We ran GGA-PBEsol on a (0 1 0) slab of MoNb [#65] (13.6-Å-thick slab) and found that its WF is 4.61 eV.
We ran r²SCAN on a Sb atom occupying a Ge lattice site (Sb$_{\mathrm{Ge}}$) (site 1 of 6) in ordered Sn$_{0.25}$Si$_{0.25}$Ge$_{0.5}$ [#156] (1-in-18 replacement) (remark: doubtful: it includes the strain energy of another functional's geometry) and found that its substitutional energy is 0.61 eV.
We ran GGA-PBE on epsilon-TaN [#189] and found that its density of electronic states g(E) within roughly 0.4 eV on either side of the Fermi level is 0.102 states/eV per atom.
When an isolated sheet of GeSb$_2$Se$_4$ [#160] (2-layer) is calculated with LDA (remark: doubtful), the WF is 4.63 eV.